Calculated properties

Crystal & Space group & Case & Theory & Result \\
\hline
YPt$_{2}$Ag & I4/mmm, #139 & - & r2SCAN & near-Fermi-level density of states (DOS, window half-width ≈ 0.2 eV) 0.280 states/eV per atom; mean carrier speed at the Fermi energy 7.361 10⁵ m/s; Drude plasma energy ħω_p averaged over directions 4.942 eV; Drude ħω_p (ab-plane component) 4.966 eV; ω$_{p}$ ∥ c 4.895 eV; orientationally averaged ρλ figure of merit 16.70 10⁻¹⁶ Ω m² \\
Tl$_{2}$Se & P$\bar{3}$m1, #164 & in the unit cell of In$_{2}$Se & vdW-DF-cx & near-Fermi-level density of states (DOS, window half-width ≈ 0.2 eV) 0.188 states/eV per atom \\